Simulation summary

MgCd2Zn2Se5 in I-4m2 was studied in DFT-r2SCAN, where its mh* (harmonic average over directions) equals 0.348 mₑ.
Within DFT-r2SCAN, the yttrium lead tin oxide Y₂PbSnO₆ in #148 (remark: doubtful) is found to have a mh* (harmonic average over directions) of 8.767 mₑ.
the magnesium yttrium copper phosphide MgYCuP₂ in #156 was studied in TASK, where its mh* (harmonic average over directions) equals 0.308 mₑ.
CaAl2C2 in P-3m1 was studied in DFT (LDA), where its mh* (harmonic average over directions) equals 0.486 mₑ, its shear modulus (VRH average) equals 118.5 GPa, its isotropic Young's modulus in the Voigt–Reuss–Hill (VRH) scheme equals 276.9 GPa, its elastic tensor component C11 equals 322.7 GPa and its elastic tensor component C12 equals 70.04 GPa.